Calculated properties

At the r²SCAN level, rhombohedral Fe₈Sn intermetallic in R-3 shows a shear modulus of elasticity of 65 GPa and a Young modulus of 172 GPa.
According to r²SCAN, Co4Sn in I4/m has a shear modulus of elasticity of 63 GPa and a Young modulus of 167 GPa.
According to r²SCAN, monoclinic SiAs₄O₁₂ in P2₁/c has a shear modulus of elasticity of 64.4 GPa and a Young modulus of 148 GPa.
According to r²SCAN, orthorhombic HfZr₈Os₃B₁₂ (hafnium zirconium osmium boride) in Pmm2 has a shear modulus of elasticity of 185.1 GPa and a Young modulus of 441 GPa.
According to r²SCAN, monoclinic AlBeBO₄ in Pc has a shear modulus of elasticity of 103 GPa and a Young modulus of 256 GPa.
At the r²SCAN level, tetragonal MgZrN₂ (magnesium zirconium nitride) in I4₁/amd shows a shear modulus of elasticity of 143 GPa and a Young modulus of 345 GPa.
According to r²SCAN, orthorhombic CaLaMnC₂ (calcium lanthanum manganese carbide) in Pnma has a shear modulus of elasticity of 43 GPa and a Young modulus of 108 GPa.
According to r²SCAN, cubic Ti₁₅FeC₁₆ (titanium iron carbide) in Im-3m has a shear modulus of elasticity of 191 GPa and a Young modulus of 461 GPa.
At the r²SCAN level, tetragonal Mn₂CrO₆ (manganese chromium oxide) in P4₂/mnm shows a shear modulus of elasticity of 127 GPa and a Young modulus of 328 GPa.
At the r²SCAN level, Be2Ni5Mn4Al2Ge5O24 in P1 shows a shear modulus of elasticity of 70 GPa and a Young modulus of 185 GPa.
According to r²SCAN, orthorhombic LiAlH₄ (lithium aluminum hydride) in Pbcn has a shear modulus of elasticity of 35 GPa and a Young modulus of 82 GPa.
According to r2SCAN+U, cubic Cu₂MgMn₃O₈ (copper magnesium manganese oxide) in P4₃32 has a shear modulus of elasticity of 68 GPa and a Young modulus of 179 GPa.
At the r²SCAN level, orthorhombic MnFeRu₂ intermetallic in Pmm2 shows a shear modulus of elasticity of 96 GPa and a Young modulus of 249 GPa.
According to r²SCAN, tetragonal Ta₂VNi₆Ga₃ intermetallic in I4/mmm has a shear modulus of elasticity of 49 GPa and a Young modulus of 138 GPa.
According to PBEsol, tetragonal Lu₂Ta₅V₃Fe₂₀ intermetallic in I-4m2 has a shear modulus of elasticity of 90 GPa and a Young modulus of 225 GPa.
According to r2SCAN+rVV10, tetragonal KMgSb (potassium magnesium antimonide) in P4/nmm has a shear modulus of elasticity of 16 GPa and a Young modulus of 41 GPa.
At the r²SCAN level, tetragonal HfTiMnC (hafnium titanium manganese carbide) in I4mm shows a shear modulus of elasticity of 105 GPa and a Young modulus of 252 GPa.
At the r²SCAN level, trigonal Be₃WMo₂N₆ (beryllium tungsten molybdenum nitride) in P3m1 shows a shear modulus of elasticity of 190 GPa and a Young modulus of 470 GPa.
According to r²SCAN, triclinic Li₃B₄H₁₅ in P1 has a shear modulus of elasticity of 7 GPa and a Young modulus of 18 GPa.
According to r²SCAN, tetragonal MnGa₂ intermetallic in P4/mmm has a shear modulus of elasticity of 47 GPa and a Young modulus of 116 GPa.
At the r²SCAN level, orthorhombic Ta₃Fe₆GaSn₂ intermetallic in Immm shows a shear modulus of elasticity of 98 GPa and a Young modulus of 244 GPa.
At the r²SCAN level, cubic SrPt₂ intermetallic in Fd-3m shows a shear modulus of elasticity of 55 GPa and a Young modulus of 146 GPa.
According to r2SCAN+U, monoclinic Mn₃FeV₂F₁₂ (manganese iron vanadium fluoride) in P2 has a shear modulus of elasticity of 32 GPa and a Young modulus of 85 GPa.
According to r2SCAN+rVV10, orthorhombic InBrF₂ in Cmcm has a shear modulus of elasticity of 12 GPa and a Young modulus of 32 GPa.